compound & symmetry & system & functional & remark & result \\
\hline
the reaction Ni(acac)2* → Ni(CH3C(O)CHC(CH2)O)(acac)* + H* on Ni/Si-terminated NiSi(111) precovered with 7.8 Ni per nm² & - & 1.54 nm² cell, acac: acetylacetonate & harmonic transition-state theory on RPBE//rev-vdW-DF2 & may be too fast, as any rise to the separated fragments isn't counted & log₁₀ of the forward rate constant k$_f$ (s⁻¹) at 200 °C 1.0; log₁₀ of the forward rate constant k$_f$ (s⁻¹) at 300 °C 3.0; log₁₀ of the forward rate constant k$_f$ (s⁻¹) at 400 °C 4.4; log10 γ at 300 °C, γ = reaction probability per gas-surface collision -15.0 \\
amorphous HfO2 on amorphous SiO2 & - & Hf atom (bonded to 5 O at 1.95 to 2.16 Å and 1 H at 2.04 Å; bonded to the added H; 0.6 Å into the amorphous HfO2 from the interface) at an O vacancy with added H (charge -1; 1.5 Å into the amorphous HfO2 from the interface) in a stack & PBEsol ΔSCF on HSE06 geometries & atoms' shifts narrowly missed their lab check; one small model of the interface; the frozen core made Hf's shifts 21% too large in test molecules & Hf 4f CLS vs. the same atom with the defect absent -0.19 eV; ΔE$_B$^initial(Hf 4f) vs. the same atom without the defect -0.09 eV; ΔE$_B$^final(Hf 4f), screening term only, vs. the same atom without the defect -0.10 eV \\
amorphous oxide of In and Ga in the atomic ratio 1:1 & - & O atom (bonded to 2 In and 2 Ga at 1.87 to 2.23 Å), pristine, quenched model 6 & r²SCAN with semicore states & such values missed their lab check; a learned potential made the glass & ¹⁷O quadrupolar coupling constant C_Q 2.48 MHz \\
B4 zinc(II) oxide & - & In atom occupying a Zn lattice site paired with a Zn vacancy, M$_{tot}$ = 1 μ_B at q = 0, M$_{tot}$ = 0 μ_B at q = -1 & HISS & such values missed their lab check & spectral width of the emission at T = 0 K (e⁻ capture, initial q = 0) 0.49 eV \\
2H-WSe$_2$ (P63/mmc) containing 2.0×10²¹ cm⁻³ substitutional S_Se defects (6.25% of Se sites) & - & layered bulk crystal, periodic neutral dopants, pristine r2SCAN+rVV10 cell, no SOC & HSE06 on r²SCAN+rVV10 geometries & not checked against measurements & number of free charge carriers in the host bands per impurity atom 0.00; calculated undoped host band gap 1.496 eV; calculated energy gap between the highest occupied and lowest unoccupied bands of the doped cell on the k-point mesh 1.500 eV \\
an O vacancy holding one H in amorphous Sn-Zn oxide (Sn:Zn = 2:1) & - & mean over sites & DFT (r2SCAN) & a learned potential made the glass; not checked against measurements; in r2SCAN it would probably ionise first at some sites & lowest single-hop barrier from metal-bound H to hydroxyl, charge state +1 1.06 eV \\
bare Rh(111) slab & - & C atom (bonded to H, 2 C and Pt) of intact adsorbed Pt(MeCp)Me3, adsorbed at a surface density of 1.01 × 10¹⁴ per cm² & RPBE ΔSCF on r²SCAN+rVV10 geometries & its lab check passed, but had no case like this; partly dissociated, with a bond stretched by over 18% & C 1s binding energy (referenced to the Fermi level, calibrated to one measured line) 283.48 eV \\
(010) surface of fluorinated β-Ga$_2$O$_3$, 11.6 F atoms/nm² & - & reaction Ga* + 3 F* + 3 Hacnac(g) → Ga vacancy + Ga(acnac)3(g) + 3 HF(g) (acnac = 4-iminopent-2-en-2-olate) at a top Ga atom (originally bonded to 3 F and 2 O), in-plane supercell area: 1.37 nm2 & r²SCAN+rVV10 & this method missed its lab check on which materials etch; the surface is metastable, as it has a lower form & total reaction energy per atom removed 4.16 eV \\
amorphous AlOF & - & ligand transfer F* + SiCl3(CH3) → Cl* + SiFCl2(CH3), which hands Cl to a top Al atom (originally bonded to 4 F and 2 O), 1.39 nm² cell & HSE06-D3(BJ)//r²SCAN+rVV10 & r2SCAN+rVV10 missed its lab check on barriers; one site of one small amorphous model; the barrier may be largely the molecule's release from another site; the starting site has a lower form & activation energy E$_a$, referenced to the adsorbed state 1.18 eV; transition state energy with respect to the separated reactants 0.41 eV; reverse activation barrier relative to the adsorbed products 1.50 eV; maximum energy climb along the path through desorption, from any state to a later one 1.18 eV \\
zinc-blende SiGe & F-43m & interstitial Mn, an ordered alloy, charge 0, spin 3/2, about C3v symmetry, nucleus: Si with 4 Ge at 2.39 to 2.48 Å and 1 Mn at 2.45 Å, 2.45 Å from the atom with the most spin, mean of 3 alike & hybrid DFT (HSE06) & the ground state is unsure; the isotropic part lacks core polarization & ²⁹Si HFC A$_{xx}$ (principal value of smallest magnitude) 27.4 MHz; intermediate-magnitude principal value of the ²⁹Si hyperfine tensor 27.5 MHz; ²⁹Si principal hyperfine coupling constant of largest magnitude 33.5 MHz \\
baddeleyite (zirconium oxide) & - & Si atom occupying a Zr lattice site paired with a Ta atom occupying a Zr lattice site, charge 0, spin 1/2, about C1 symmetry, nucleus: Ta with 7 O at 1.95 to 2.27 Å, part of the defect, 3.74 Å from the atom with the most spin & DD-PBE0 on HSE06 geometries & this charge is never the stable one & site spin magnetisation (Voronoi-cell integration) 0.010 electrons \\
defect complex of C_O and H near the interface of amorphous Al$_2$O$_3$ on amorphous In$_3$GaZn$_2$O$_8$ & - & distance from interface 1 into the amorphous Al$_2$O$_3$: 0.3 Å & hybrid DFT (HSE06) & one site in one model; includes a wider rearrangement of the stack; an unsure charge correction; the passivant doesn't stay bonded at the defect; not checked against measurements & reaction energy of passivation with H$_2$ as the atomic reservoir, E$_F$ at midgap of amorphous In$_3$GaZn$_2$O$_8$ (negative if exothermic) -2.07 eV \\
a-InGaZnO (In:Ga:Zn = 1:1:4) & - & O atom (bonded to 1 Ga and 2 Zn; 3.04 Å from the defect) at an O vacancy (charge +2; the missing O was bonded to 1 In and 2 Zn; nearest metals Zn at 1.9 Å, Zn at 2.2 Å, Zn at 2.6 Å, In at 3.0 Å and In at 3.4 Å) & HSE06 on r²SCAN geometries & such values missed their lab check; a learned potential made the glass & ¹⁷O quadrupolar coupling constant C_Q 4.82 MHz \\
niobium mononitride & No. 187 & vacancy-mediated Zn diffusion, occupying the Nb lattice site, associated with a missing Nb atom & DFT (r2SCAN) & this method missed its lab check & Q at fixed vacancy concentration 1.76 eV \\
perovskite BaTiO$_3$ supercell of 8 formula units with 1 Ti replaced by Al and 1 H added interstitially & - & lowest-energy configuration found, zero stress, space group P1, pseudocubic axes with a ≤ b ≤ c & r²SCAN+rVV10 & not checked against measurements; includes local shifts around the defects & avg. Ti polar shift ∥ a 0.004 angstrom; site-averaged Ti polar displacement δ$_b$ 0.106 angstrom; average c-axis polar displacement of titanium atoms 0.139 angstrom \\
the product complex of the gas-phase protolysis Mo(N(CH3)2)4 + CH3CH(CH3)OH → Mo(CH3CH(CH3)O)(N(CH3)2)3 + HN(CH3)2 & - & singlet & ωB97X-D3(BJ) & - & length of the Mo–N bond that is cleaved in the reaction 2.53 angstrom; Mayer bond index of the Mo-N bond that the reaction cleaves 0.23; length of the H–O bond that is cleaved in the reaction 2.14 angstrom; Mayer bond index of the H-O bond that the reaction cleaves 0.00; d(Mo–O) for the bond formed by the reaction 1.95 angstrom; bond order (Mayer) of the Mo–O bond formed on going from reactants to products 0.81 \\
Al$_7$BN$_8$ & No. 8 & Mn atom occupying an Al lattice site, ordered compound, not a random alloy, Wyckoff site 4b, 4 × N at d$_{avg}$ = 1.90 Å & DFT (r2SCAN) & - & distance between Mn and its nearest neighbor N in the 0 charge state 1.95 angstrom; Mn off-site displacement, q = 0 0.11 angstrom; distance between Mn and its nearest neighbor N in the -1 charge state 2.04 angstrom; Mn off-site displacement, q = -1 0.10 angstrom; distance between Mn and its nearest neighbor N in the -2 charge state 2.05 angstrom; Mn off-site displacement, q = -2 0.29 angstrom \\
OH⁻(aq) cleaving the Ge-Ge bond of Ge(OH)-Ge at a corner of a ten-atom germanium cluster capped with H modelling a (111) surface & - & 3 additional explicit water molecules, 1 M etchant, direct pathway without adduct formation & LC-ωPBE-D3(BJ)/SMD//B3LYP-D4 & this method missed its lab check; ωB97M-V's barriers for Ge and SiGe are far above those from measured etch rates & activation free energy at 25 °C (largest rise from the reactants or any earlier minimum) 106.0 kJ/mol; common logarithm of the transition-state theory (TST) rate per bond per second in 1 molar etchant at 25 °C -5.8 \\
F on O's site in amorphous In-Ga-Zn oxide (In:Ga:Zn = 2:3:1) & - & mean over 3 sites with 2 In + 1 Ga around the defect's anion & hybrid DFT (HSE06) & a learned potential made the glass; not checked against measurements; a lower hop is often missed; one hop doesn't show how mobile it is & smallest single-hop migration energy barrier for F at charge +1 1.15 eV \\
In_Sc in ScSi(010) (Sc-terminated, top-plane site) & - & lattice parameters c < a < b, In relaxed off-site & r²SCAN+rVV10 on rescaled rev-vdW-DF2 geometries & the same calculation in rev-vdW-DF2 missed its lab check on pure metals; run without spin, though it may be magnetic & substitution energy of In for Sc (In referenced to gas-phase InH$_3$ minus 3/2 H$_2$, Sc to solid Sc) -0.09 eV; segregation energy relative to the equivalent site 4.8 Å below the surface (negative if this site is favored) -1.00 eV \\
NO on the (100) surface of iridium & - & - & optB88-vdW//rev-vdW-DF2 & the same calculation in rev-vdW-DF2 missed its lab check on binding energies & harmonic Gibbs free energy of adsorption at 10 Pa and 200 °C -1.31 eV; harmonic Gibbs free energy of adsorption at 10 Pa and 300 °C -1.06 eV; harmonic Gibbs free energy of adsorption at 10 Pa and 400 °C -0.82 eV \\
bilayer of PtSSe (S-Pt-Se from the bottom) in AbC CbA stacking & - & stacking order: bottom → top, anions: uppercase & r²SCAN+rVV10 & not checked against measurements & relative stacking energy (AbC AcB set to zero) 100.03 meV per unit cell; vdW gap d$_{vdW}$ (atomic plane to atomic plane) 3.785 angstrom; electrostatic potential difference (vacuum above minus vacuum below) 1371.7 mV \\
silylated SiO$_2$ (α-cristobalite, (101) face) with 2.4 –OSi(CH₃)₃ and 2.4 residual OH per nm² & - & surface C atom (bonded to 3 H, and to S of the adsorbate; 1.2 Å below the adsorbate-free surface's top heavy atom) beside reacted atomic S (turned into CH3S (with CH3 from the slab, on Si)), adsorbed at a surface density of 0.61 × 10¹⁴ per cm² & r²SCAN+rVV10 & one of several forms of this termination; other products may be lower & C–H bond length 1.09 angstrom; C–S bond length to the adsorbate 1.83 angstrom \\
clean In$_{0.5}$Ga$_{0.5}$As(110) & - & intact adsorbed NH3, adsorbed at a surface density of 0.69 × 10¹⁴ per cm² & r²SCAN on r²SCAN+rVV10 geometries & the alloy is an ordered stand-in & ΔE$_{vac}$ relative to the adsorbate-free surface -0.47 eV \\